First-principles data

When the (100) surface of Sr2Mn3As2O2 [I4/mmm] (3.9 Å film) is calculated with HSE, the calculated band gap is 0.0 eV.